Sb$_{4}$S$_{3}$SeTe$_{2}$, ultrathin sheet, +1% uniaxial strain along the shortest lattice vector by PBEsol => resulting in-plane strain in the transverse direction -0.278 %
SnGeS$_{2}$Se$_{2}$, ultrathin sheet, -2% uniaxial strain along the shortest lattice vector by r2SCAN => resulting in-plane strain in the transverse direction 0.512 %
CrTaSe$_{4}$, ultrathin sheet, +0.8% uniaxial strain along the shortest lattice vector by PBEsol => resulting in-plane strain in the transverse direction -0.066 %
ordered Hf$_{0.6}$Zr$_{0.4}$S$_{2}$, ultrathin sheet, +1% uniaxial strain along the shortest lattice vector by r2SCAN => resulting in-plane strain in the transverse direction -0.188 %
Hf$_{2}$Zr$_{2}$Se$_{4}$Te$_{3}$S, ultrathin sheet, -2% uniaxial strain along the shortest lattice vector by PBEsol => resulting in-plane strain in the transverse direction 0.412 %
Mo$_{3}$S$_{4}$Te$_{2}$, ultrathin sheet, -0.8% uniaxial strain along the shortest lattice vector by PBEsol => resulting in-plane strain in the transverse direction 0.175 %
CdMnCl$_{4}$, ultrathin sheet, +1% in-plane uniaxial strain perpendicular to the shortest lattice vector by PBEsol => resulting in-plane strain in the transverse direction -0.313 %
ordered W$_{0.5}$Mo$_{0.5}$Se$_{2}$, ultrathin sheet, +2.4% uniaxial strain along the shortest lattice vector by PBEsol => resulting in-plane strain in the transverse direction -0.491 %
NbWReS$_{6}$, ultrathin sheet, -0.5% in-plane uniaxial strain perpendicular to the shortest lattice vector by PBE => resulting in-plane strain in the transverse direction 0.128 %
HfTaSe$_{2}$Te$_{2}$, ultrathin sheet, +1% uniaxial strain along the shortest lattice vector by PBEsol => resulting in-plane strain in the transverse direction -0.227 %
HfTiSe$_{2}$Te$_{2}$, ultrathin sheet, +2.4% in-plane uniaxial strain perpendicular to the shortest lattice vector by PBE => resulting in-plane strain in the transverse direction -0.926 %
Pb$_{3}$GeSSe$_{2}$Te, ultrathin sheet, +1.5% uniaxial strain along the shortest lattice vector by PBE => resulting in-plane strain in the transverse direction -0.953 %
HfSnS$_{2}$Se$_{2}$, ultrathin sheet, +1.5% uniaxial strain along the shortest lattice vector by PBE => resulting in-plane strain in the transverse direction -0.430 %
As$_{2}$S$_{3}$, ultrathin sheet, +1% in-plane uniaxial strain perpendicular to the shortest lattice vector by PBEsol => resulting in-plane strain in the transverse direction -0.369 %
Hf$_{2}$ZrTaSe$_{8}$, ultrathin sheet, +0.5% in-plane uniaxial strain perpendicular to the shortest lattice vector by PBEsol => resulting in-plane strain in the transverse direction -0.094 %
ordered W$_{0.5}$Mo$_{0.5}$Te$_{2}$, ultrathin sheet, +1.5% in-plane uniaxial strain perpendicular to the shortest lattice vector by PBEsol => resulting in-plane strain in the transverse direction -0.261 %